{"formula": "SrFeGa4", "sg": "Pmma", "xc": "r2SCAN meta-GGA", "ρλ product along the least favorable axis [×10⁻¹⁶ Ω m²]": 55.5}
{"formula": "monoclinic AuCoSc4", "sg": "C2/c, No. 15", "xc": "r2SCAN meta-GGA", "ρλ product along the least favorable axis [×10⁻¹⁶ Ω m²]": 28.9}
{"formula": "rhombohedral Ca2Si2SrZn2", "sg": "R-3m, No. 166", "xc": "r2SCAN+rVV10", "ρλ product along the least favorable axis [×10⁻¹⁶ Ω m²]": 78.1}
{"formula": "Sr5In2Al3Sn", "sg": "P-6m2", "xc": "r2SCAN meta-GGA", "ρλ product along the least favorable axis [×10⁻¹⁶ Ω m²]": 44.6}
{"formula": "tetragonal Pt8V", "sg": "I4/mmm, No. 139", "xc": "r2SCAN meta-GGA", "ρλ product along the least favorable axis [×10⁻¹⁶ Ω m²]": 8.10}
{"formula": "Ca5Pd2In", "sg": "I4/mcm", "xc": "r2SCAN meta-GGA", "ρλ product along the least favorable axis [×10⁻¹⁶ Ω m²]": 55.9}
{"formula": "monoclinic Ba3Ni2P4", "sg": "C2/m, No. 12", "xc": "r2SCAN meta-GGA", "ρλ product along the least favorable axis [×10⁻¹⁶ Ω m²]": 130}
{"formula": "tetragonal Hf2Ir", "sg": "I4/mcm, No. 140", "xc": "r2SCAN meta-GGA", "ρλ product along the least favorable axis [×10⁻¹⁶ Ω m²]": 17.3}
{"formula": "Pd2AgSi4", "sg": "R-3m", "xc": "r2SCAN meta-GGA", "ρλ product along the least favorable axis [×10⁻¹⁶ Ω m²]": 29.3}
{"formula": "orthorhombic Ca3Ga8Zn3", "sg": "Immm, No. 71", "xc": "r2SCAN meta-GGA", "ρλ product along the least favorable axis [×10⁻¹⁶ Ω m²]": 29.2}
{"formula": "Ca3Pt7Si4", "sg": "C2/m", "xc": "r2SCAN meta-GGA", "ρλ product along the least favorable axis [×10⁻¹⁶ Ω m²]": 29.4}
{"formula": "Ba2CaIr", "sg": "Immm", "xc": "r2SCAN+rVV10", "ρλ product along the least favorable axis [×10⁻¹⁶ Ω m²]": 47.9}
{"formula": "tetragonal Ca2Pd4Si3Zn", "sg": "P-4m2, No. 115", "xc": "r2SCAN meta-GGA", "ρλ product along the least favorable axis [×10⁻¹⁶ Ω m²]": 21.1}
{"formula": "monoclinic Al3Au2Ca2In", "sg": "Cm, No. 8", "xc": "r2SCAN meta-GGA", "ρλ product along the least favorable axis [×10⁻¹⁶ Ω m²]": 32.7}
{"formula": "monoclinic NiZr5", "sg": "Cm, No. 8", "xc": "r2SCAN meta-GGA", "ρλ product along the least favorable axis [×10⁻¹⁶ Ω m²]": 20.2}
{"formula": "orthorhombic NiRh3Y4", "sg": "Pmmm, No. 47", "xc": "r2SCAN meta-GGA", "ρλ product along the least favorable axis [×10⁻¹⁶ Ω m²]": 17.9}
{"formula": "tetragonal Ca2MgSi4Zn3", "sg": "P-4m2, No. 115", "xc": "r2SCAN meta-GGA", "ρλ product along the least favorable axis [×10⁻¹⁶ Ω m²]": 114}
{"formula": "Pt5Ge", "sg": "C2/m", "xc": "r2SCAN meta-GGA", "ρλ product along the least favorable axis [×10⁻¹⁶ Ω m²]": 17.5}
{"formula": "monoclinic AgMg8Sn2", "sg": "C2/m, No. 12", "xc": "r2SCAN meta-GGA", "ρλ product along the least favorable axis [×10⁻¹⁶ Ω m²]": 20.2}
{"formula": "tetragonal Ca2PtRh3Sb4", "sg": "P-4m2, No. 115", "xc": "r2SCAN meta-GGA", "ρλ product along the least favorable axis [×10⁻¹⁶ Ω m²]": 39.5}
{"formula": "tetragonal As2Ni4Tb", "sg": "P4_2/mnm, No. 136", "xc": "r2SCAN meta-GGA", "ρλ product along the least favorable axis [×10⁻¹⁶ Ω m²]": 22.1}
{"formula": "hexagonal ordered MnSb0.5As0.5", "sg": "P-6m2, No. 187", "xc": "r2SCAN meta-GGA", "ρλ product along the least favorable axis [×10⁻¹⁶ Ω m²]": 15.3, "charge-current spin polarization Pj [%]": 52}
{"formula": "hexagonal Au2In3Pd3", "sg": "P6_3/mcm, No. 193", "xc": "r2SCAN meta-GGA", "ρλ product along the least favorable axis [×10⁻¹⁶ Ω m²]": 15.2}
{"formula": "orthorhombic FeGeMg", "sg": "Pnma, No. 62", "xc": "r2SCAN meta-GGA", "ρλ product along the least favorable axis [×10⁻¹⁶ Ω m²]": 51.4}
{"formula": "tetragonal Au2Cu2Ti3", "sg": "I4/mmm, No. 139", "xc": "r2SCAN meta-GGA", "ρλ product along the least favorable axis [×10⁻¹⁶ Ω m²]": 44.7}
{"formula": "L10 CoPt", "sg": "P4/mmm", "xc": "r2SCAN meta-GGA", "ρλ product along the least favorable axis [×10⁻¹⁶ Ω m²]": 9.08, "charge-current spin polarization Pj [%]": 37}
{"formula": "tetragonal Ga2Ge3Sc3", "sg": "I4cm, No. 108", "xc": "r2SCAN meta-GGA", "ρλ product along the least favorable axis [×10⁻¹⁶ Ω m²]": 26.1}
{"formula": "TiNb6Rh", "sg": "Cmmm", "xc": "r2SCAN meta-GGA", "ρλ product along the least favorable axis [×10⁻¹⁶ Ω m²]": 11.3, "charge-current spin polarization Pj [%]": 7}
{"formula": "tetragonal In5ScSr4", "sg": "P4/mmm, No. 123", "xc": "r2SCAN meta-GGA", "ρλ product along the least favorable axis [×10⁻¹⁶ Ω m²]": 27.1}
{"formula": "tetragonal Ag2AuY3", "sg": "P4/mmm, No. 123", "xc": "r2SCAN meta-GGA", "ρλ product along the least favorable axis [×10⁻¹⁶ Ω m²]": 14.6}
{"formula": "rhombohedral BaGeIrSr", "sg": "R3m, No. 160", "xc": "r2SCAN+rVV10", "ρλ product along the least favorable axis [×10⁻¹⁶ Ω m²]": 100}
{"formula": "monoclinic As4Hf2NiPd3Ti", "sg": "Pm, No. 6", "xc": "r2SCAN meta-GGA", "ρλ product along the least favorable axis [×10⁻¹⁶ Ω m²]": 272}